transition-state theory on ωB97M-V//r2SCAN+rVV10 with a CCSD(T) cluster correction gives the reaction BCl3(g) + H* → BCl2* + HCl(g) (exchange with a surface group; the two bonds swap partners) at a surface Si atom on Si(001)-(2×1):H (slab model with a 2.36 nm² lateral cell) (remark: not checked against measurements) a log10[k(800 °C)/s⁻¹], starting from the adsorbed state of 4.5.